DFT results

When an Ag$_{2}$BeSiSe$_{4}$(121) slab in I-4 is calculated with r²SCAN, the surface energy γ is 0.4 J m⁻².
We ran r²SCAN on a MgCd$_{2}$ZnTe$_{4}$(102) slab in I-4 and found that its surface energy γ is 0.3 J m⁻².
We ran r²SCAN on a Mg$_{2}$Ni$_{3}$Zn(10-13) slab in P6$_{3}$/mmc (treated as non-magnetic) and found that its surface energy γ is 1.6 J m⁻².
In the lab, ZrO2 (phase not stated) shows a mean surface energy of 0.6 J/m². When a ZrO$_{2}$(110) slab in Pca2$_{1}$ is calculated with r²SCAN, the surface energy γ is 1.6 J m⁻².